DFT results

InGaO$_{3}$ (0001) surface [R$\bar{3}$, no. 148], 19.1 Å film by PBE+D3(BJ) -> ionization energy 6.21 eV
rutile SnO$_{2}$ (100) surface [P4$_{2}$/mnm, no. 136], 11.9 Å film by PBE+D3 -> ionization energy 8.12 eV; vs expt.: SnO2 (P42/mnm): ionisation energy = 7.9 eV (valence band maximum relative to vacuum)